Computed values

r2SCAN run on tantalum molybdenum antimonide Ta₃Mo₂Sb₂ [I4/mmm, no. 139] finished: theoretical density = 11.43 g/cm^3, energy above the lowest-energy combination of other phases = 72 meV/atom, atomization energy per atom = 5.87 eV per atom, N(E_F) = 0.53 per eV per atom
r2SCAN run on magnesium niobium oxide Mg₄Nb₂O₉ [P3̄c1, no. 165] finished: bulk modulus = 160 GPa
r²SCAN+rVV10 run on C2H6ON2 [P21/c] finished: theoretical density = 1.46 g/cm^3, energy above the lowest-energy combination of other phases = 64 meV/atom, atomization energy per atom = 4.24 eV per atom
r²SCAN+D4 run on Ge₂Si₅H₂ [Cmcm, no. 63] finished: calculated bandgap energy = 0.92 eV
r²SCAN+rVV10 run on strontium lead gallium nitride Sr₅PbGaN₃ [Pnma, no. 62] finished: E_f = -0.75 eV per atom
LDA run on AlB2-type YSi₂ (112̄0) surface finished: surface energy = 0.82 J/m2
r2SCAN run on cerium magnesium zirconium nitride CeMgZr₃N₆ [R3m, no. 160] finished: G-modulus = 75 GPa, elastic modulus = 197 GPa
r²SCAN+rVV10 run on cesium ruthenium germanide CsRu₄Ge₃ [P4/mmm, no. 123] finished: theoretical density = 7.22 g/cm^3, atomization energy per atom = 4.91 eV per atom, N(E_F) = 0.627 per eV per atom